Calculated properties

glassy InGaZnO4, O atom (bonded to 1 In and 3 Zn; 3.00 Å from the defect) at interstitial H (charge -1; as a hydroxyl; nearest metals Ga at 2.7 Å, In at 2.8 Å, In at 2.8 Å, Zn at 2.9 Å and In at 2.9 Å); r²SCAN (remark: such values missed their lab check; a learned potential made the glass; it may ionize in a larger cell; metals trap two of the electrons, and in HSE06 such forms are almost never as stable as charge +1); quadrupole coupling C_Q of ¹⁷O: 1.26 MHz; field-gradient asymmetry η: 0.63